Task: estimate the r2SCAN-L result for LuSi2 (space group I41/amd).
Answer: mean density of states in a window of roughly ±0.2 eV centred on EF 0.330 states/eV per atom